First-principles data

When Mn₃Co₂Te₆ [R3̄, No. 148] is calculated with DFT (PBEsol), the E_f is -0.10 eV per atom.